Calculated properties

## Σ9(114) grain boundary in Mo with O at interstitial site 1, C at interstitial site 2 and O at the tight substitutional site
PET-MAD (a learned potential) results
grain boundary segregation energy per defect: -2.23 eV
grain boundary formation energy: -3.24 J m-2
excess volume: 1.17 Å

## W Σ7(123) GB + N_i (site 1)
PET-MAD (a learned potential) results
grain boundary segregation energy per defect: -2.45 eV
grain boundary formation energy: 0.189 J m-2
excess volume: 0.374 Å

## Σ5(210) grain boundary in Ir with P at interstitial site 1 and H at interstitial site 2 (2-fold supercell)
PET-MAD (a learned potential) results
grain boundary segregation energy per defect: -1.18 eV
grain boundary formation energy: 0.242 J m-2
excess volume: 0.808 Å

## Ru (10$\bar{1}$4) grain boundary with C at interstitial sites 1, 2 and 3
PET-MAD (a learned potential) results
grain boundary segregation energy per defect: -0.925 eV
grain boundary formation energy: -0.0524 J m-2
excess volume: 0.584 Å

## Ru (10$\bar{1}$2) GB with C and O co-segregated to interstice 2 and the compressed substitutional site respectively
PET-MAD (a learned potential) results
grain boundary segregation energy per defect: -0.991 eV
grain boundary formation energy: -1.11 J m-2
excess volume: 0.864 Å

## a Σ9(114) grain boundary in Cu with S for its tight atom
r2SCAN (on a learned potential's structure, coarse mesh) results
grain boundary segregation energy per defect: -0.0471 eV

## ruthenium (20$\bar{2}$3) grain boundary containing interstitial carbon (site 1), substitutional sulfur (loose site) and a host vacancy (tight site)
r2SCAN (on a learned potential's structure, coarse mesh) results
grain boundary segregation energy per defect: -1.82 eV
grain boundary formation energy: 0.517 J m-2

## Σ3(111) CSL boundary in Ir hosting chlorine in interstitial void no. 1
PET-MAD (a learned potential) results
grain boundary segregation energy per defect: -2.56 eV
excess volume: 2.42 Å

## W Σ7(123) GB + H_i (site 1)
r²SCAN results
grain boundary segregation energy per defect: -0.94 eV
excess volume: 0.340 Å
area-specific resistance: 1.091 fΩ m²

## 2-fold supercell of the (10$\bar{1}$3) grain boundary in ruthenium with one expanded site and one compressed site left vacant
r2SCAN (relaxing) results
grain boundary segregation energy per defect: -0.365 eV
grain boundary formation energy: 2.62 J m-2
excess volume: 0.584 Å
area-specific resistance: 0.6169 fΩ m²

## W Σ9(114) GB with two B interstitials (sites 1 and 2)
PET-MAD (a learned potential) results
grain boundary segregation energy per defect: -2.84 eV
excess volume: 0.661 Å

## Σ11(113) GB in Cu with two O interstitials (sites 1 and 2)
PET-MAD (a learned potential, grain ang: 18, relaxed ang: 12) results
grain boundary segregation energy per defect: -0.7 eV
grain boundary formation energy: -1.77 J m-2
excess volume: 1.69 Å